Computed values

InVO4 (space group Cmcm), interstitial In by r²SCAN with HSE06 band edges -> N_unpaired (q = +3) 0.00, N_unpaired (q = +2) 1, N_unpaired (q = +1) 0.00, N_unpaired (q = -1) 2
MgCd4S5 (space group R3m), substitutional Li on the Mg site (LiMg) by r²SCAN+rVV10 with HSE06 band edges -> N_unpaired (q = +1) 0.00, N_unpaired (q = 0) 1, N_unpaired (q = -1) 0.00
Tb3Ru2Ge3 (space group Cmcm), (100) surface, ending in Tb3Ru2Ge3 over Tb3Ru2Ge3 by DFT (r2SCAN) -> work function Φ 4.1 eV
Cd3BeSe4 (space group P-43m), vacancy on the Cd sublattice (VCd) by r²SCAN+rVV10 with HSE06 band edges (remark: further charges may be stable) -> luminescence band width at 300 K for capture of an electron by the defect with charge -1 0.36 eV
Cu2Al2TeS3(001) surface (space group C2), S-terminated, with Al beneath, from the bulk band edges by DFT (r2SCAN) -> electron affinity (EA) 4.1 eV
MgZnTe2(11-20) surface (space group R3m), MgZnTe2-terminated, with MgZnTe2 beneath by r²SCAN+rVV10 -> specific surface energy 0.4 J/m²
Mn3IrGe (space group P2_13), isolated Ga solute atom by DFT (r2SCAN) (remark: it replaces Ge; with a chemical potential of -0.21 eV for the replaced atom) -> ΔH_sol (elemental solute reference) -0.45 eV
zirconium trisulfide (ZrS3) (space group Cmcm), (010) surface, terminated by 2 S, with Zr beneath, from the bulk band edges by r²SCAN+rVV10 -> ionization energy 6.1 eV